Computed values

Q: What does B3LYP-D4/C-PCM give for the intermediate in the aqueous cleavage of the Si-H bond of Si(SiH3)3-H (a cluster model of silicon) by OH⁻ (3 further explicit waters, etchant at 1 mol/L, associative path; at this point: adduct)?
A: The Si–H distance to the leaving group is 1.498 Å, the silicon–oxygen distance in the new bond is 1.845 Å and the angle between the newly bound group and the leaving group at the reaction center is 92 degrees.

Q: What does B3LYP-D4/C-PCM give for the third transition state in the aqueous oxidation of the Si-H bond of Si(SiH3)(NH2)(OH)-H (a cluster model of silicon with nitrogen) by H2O2 (3 further explicit waters, etchant at 1 mol/L, multistep oxidation; at this point: H-O forms, Si-H breaks, O-O breaks and 2 H transfers)?
A: The Si–H distance to the leaving group is 1.616 Å and the magnitude of the imaginary vibrational frequency is 708 cm-1.

Task: estimate the B3LYP-D4/C-PCM result for the first transition state in the aqueous oxidation of the Si-H bond of Si(OSiH3)3-H (a cluster model of silicon's native oxide) by peracetic acid with HF (3 further explicit waters, etchant at 1 mol/L, its parts already together, multistep oxidation; at this point: Si-O forms and H transfer).
Answer: Si–H distance to the leaving group 1.472 Å, magnitude of the imaginary vibrational frequency 333 cm-1, forming Si–O bond distance 2.085 Å and ∠(forming bond, bond to LG) 74 degrees

Task: estimate the B3LYP-D4/C-PCM result for the intermediate in the aqueous oxidation of the Si-H bond of Si(SiH3)F2-H (a cluster model of silicon) by H2O2 (3 further explicit waters, etchant at 1 mol/L, multistep oxidation; at this point: adduct).
Answer: Si–H distance to the leaving group 1.480 Å, silicon–oxygen distance in the new bond 1.837 Å and angle between the newly bound group and the leaving group at the reaction center 91 degrees

Task: estimate the ωB97X-D3(BJ) result for the gas-phase ligand exchange SiH2Cl2 + Al(N(CH3)2)3 → SiHCl2N(CH3)2 + AlH(N(CH3)2)2.
Answer: Si–H interatomic distance for the bond that reacts in the first reactant 1.47 Å, BO_Mayer(Si–H) of the reacting bond in reactant 1 0.94, Hirshfeld charge q_Si in reactant 1 0.35 e, length of the aluminum–nitrogen bond that reacts in the second reactant 1.78 Å, Al–N Mayer bond order in the second reactant (reacting bond) 1.11 and Hirshfeld partial charge on the Al atom of the second reactant 0.58 e

Task: estimate the ωB97X-D3(BJ) result for the exchange reaction SiF₄(g) + BH₃(g) → SiHF₃(g) + BH₂F(g).
Answer: distance between the newly bonded Si and H atoms in the first product 1.46 Å, MBO of the newly formed Si–H bond in product 1 0.97, Hirshfeld charge of Si in the first product 0.61 e, newly formed B–F bond distance in product 2 1.32 Å, B-F Mayer BO (bond formed, product 2) 1.21 and partial atomic charge of boron in the second product (Hirshfeld method) 0.26 e

Task: estimate the B3LYP-D4/C-PCM result for the first transition state in the aqueous cleavage of the Si-H bond of Si(SiH3)3-H (a cluster model of silicon) by water (helped by HF) (3 further explicit waters, etchant at 1 mol/L, associative path; at this point: Si-O forms and 2 H transfers).
Answer: Si–H distance to the leaving group 1.839 Å, magnitude of the imaginary vibrational frequency 525 cm-1, forming Si–O bond distance 1.811 Å and ∠(forming bond, bond to LG) 178 degrees

Task: estimate the ωB97X-D3(BJ) result for gaseous SiH2F(NsBu2) (name: (di-sec-butylamino)fluorosilane).
Answer: centre-to-ligand Si–H distance 1.480 Å, internuclear separation R(Si–F) 1.616 Å, internuclear separation R(Si–N) 1.695 Å, smallest F–Si–H valence angle 104 degrees, widest F–Si–H angle 105 degrees and F-Si-N bond angle 115 degrees

Task: estimate the ωB97X-D3(BJ) result for gaseous SiHI⁻ (doublet, anion of: iodosilylene).
Answer: internuclear separation R(Si–H) 1.536 Å, internuclear separation R(Si–I) 2.614 Å and H-Si-I bond angle 92 degrees

Task: estimate the B3LYP-D4/C-PCM result for the first transition state in the aqueous cleavage of the Si-H bond of Si(GeH3)3-H (a cluster model of SiGe) by water (3 further explicit waters, in pure water, associative path; at this point: Si-O forms and 2 H transfers).
Answer: Si–H distance to the leaving group 1.492 Å, magnitude of the imaginary vibrational frequency 441 cm-1, forming Si–O bond distance 1.868 Å and ∠(forming bond, bond to LG) 91 degrees

Q: What does B3LYP-D4/C-PCM give for the second intermediate in the aqueous cleavage of the Si-H bond of Si(SiH3)(CH3)(OH)-H (a cluster model of silicon with carbon) by F⁻ (3 further explicit waters, etchant at 1 mol/L, associative path; at this point: with the bond broken and a new group on the center)?
A: The Si–H distance to the leaving group is 3.458 Å, the silicon–fluorine distance in the new bond is 1.654 Å and the angle between the newly bound group and the leaving group at the reaction center is 89 degrees.

Q: What does B3LYP-D4/C-PCM give for the second transition state in the aqueous oxidation of the Si-H bond of Si(SiH3)3-H (a cluster model of silicon) by ClO⁻ (3 further explicit waters, etchant at 1 mol/L, multistep oxidation; at this point: H-O forms, Si-H breaks and O-Cl breaks)?
A: The Si–H distance to the leaving group is 1.570 Å and the magnitude of the imaginary vibrational frequency is 465 cm-1.

Task: estimate the ωB97X-D3(BJ) result for gaseous SiH2Et2⁺ (doublet, cation of: diethylsilane).
Answer: centre-to-ligand Si–H distance 1.476 Å, min. Si-C distance (centre to ligand) 1.841 Å, largest Si–C separation between centre and ligand 2.160 Å, angle C-Si-C 103 degrees, smallest C–Si–H valence angle 98 degrees and widest C–Si–H angle 118 degrees

Task: estimate the B3LYP-D4/C-PCM result for the intermediate in the aqueous oxidation of the Si-H bond of SiH(SiH3)2-H (a cluster model of silicon) by ClO⁻ (3 further explicit waters, etchant at 1 mol/L, multistep oxidation; at this point: adduct).
Answer: Si–H distance to the leaving group 1.556 Å, silicon–oxygen distance in the new bond 2.052 Å and angle between the newly bound group and the leaving group at the reaction center 175 degrees

Q: What does B3LYP-D4/C-PCM give for the intermediate in the aqueous cleavage of the Si-H bond of Si(OSiH3)3-H (a cluster model of silicon's native oxide) by HF (3 further explicit waters, etchant at 1 mol/L, associative path; at this point: adduct)?
A: The Si–H distance to the leaving group is 1.477 Å, the silicon–fluorine distance in the new bond is 1.752 Å and the angle between the newly bound group and the leaving group at the reaction center is 89 degrees.

Q: What does B3LYP-D4/C-PCM give for the first transition state in the aqueous cleavage of the Si-H bond of Si(OSiH3)(SiH3)2-H (a cluster model of silicon's native oxide) by HF (3 further explicit waters, etchant at 1 mol/L, associative path; at this point: Si-F forms and 2 H transfers)?
A: The Si–H distance to the leaving group is 1.480 Å, the magnitude of the imaginary vibrational frequency is 505 cm-1, the forming Si–F bond distance is 2.025 Å and the ∠(forming bond, bond to LG) is 82 degrees.